## LaNi2AsP (space group P4/nmm)
r2SCAN results
theoretical electronic band gap: 0.00 eV

## Ba4YMn3O12 (space group R-3m)
HSE06 results
theoretical electronic band gap: 0.25 eV

## BiIrS (space group Pca2_1)
HSE06 results
theoretical electronic band gap: 1.27 eV

## CaTaO2N (space group P2_1/c)
HSE06 results
theoretical electronic band gap: 2.41 eV
experiment: CaTaO2N (perovskite, Pnma): optical gap 2.4 eV (powder, from absorption onset wavelength, diffuse reflectance)

## Sc4Ir3Ga (space group P4/mmm)
r2SCAN results
theoretical electronic band gap: 0.00 eV

## Pt2AlSn4 (space group R-3m)
r2SCAN results
theoretical electronic band gap: 0.00 eV

## La2Pd4Pt2P (space group I4/mmm)
r2SCAN results
theoretical electronic band gap: 0.00 eV

## C12H18N4NiO3 (space group P-1)
HSE06 results
theoretical electronic band gap: 3.23 eV

## NaCuZrCl6 (space group P-31c)
r2SCAN+rVV10 results
theoretical electronic band gap: 1.29 eV

## Ba(PF6)F (space group P-1)
HSE06 results
theoretical electronic band gap: 8.69 eV

## C16H14Br2N2O2 (space group P2_1/c)
HSE06 results
theoretical electronic band gap: 4.47 eV

## Li3PuO4 (space group I4/mmm)
r2SCAN results
theoretical electronic band gap: 0.84 eV

## K3Sc3ZrS8 (space group R-3m)
HSE06 results
theoretical electronic band gap: 2.45 eV

## CsKCuAs (space group P2_1/m)
r2SCAN+rVV10 results
theoretical electronic band gap: 0.95 eV

## Cu3TiO4 (space group P2_1/c)
HSE06 results
theoretical electronic band gap: 2.21 eV
experiment: Cu3TiO4 (phase not stated): optical gap 2.15 eV (powder, Tauc plot with exponent 1/2, UV-Vis DRS Tauc plot)

## Sr3In2O5Br2 (space group I4/mmm)
HSE06 results
theoretical electronic band gap: 3.22 eV

## RbNa3SnO4 (space group I4_1/a)
HSE06 results
theoretical electronic band gap: 3.99 eV

## LiGd2MoO6 (space group C2/m)
HSE06 results
theoretical electronic band gap: 1.90 eV

## Fe4CoPt3 (space group I4/mmm)
r2SCAN results
theoretical electronic band gap: 0.00 eV

## FeI2F2 (space group Cmmm)
HSE06 results
theoretical electronic band gap: 0.00 eV

## C17H10BrNO3 (space group P-1)
HSE06 results
theoretical electronic band gap: 3.09 eV

## Mg4PbSi (space group P4/mmm)
r2SCAN results
theoretical electronic band gap: 0.00 eV

## BiTa3(PO4)6 (space group R3)
HSE06 results
theoretical electronic band gap: 4.56 eV

## NiRuZnGa (space group F-43m)
r2SCAN results
theoretical electronic band gap: 0.00 eV